Computed values

| Crystal | Symmetry | Method | 365 nm extinction ratio as a wire-grid polarizer [dB] | Wire grid polarizer transmission (365 nm) [%] |
|---|---|---|---|---|
| HfMn2 | P6_3/mmc | Meep, on r²SCAN | 30.4 | 66 |